First-principles data

* ScU3Re8 [P3m1]: MACE-MPA-0 (machine-learned potential) (remark: doubtful: the cell and its end members may not have kept one structure) E_mix (ref. URe2 and ScRe2, both P63/mmc) 42.81 meV per atom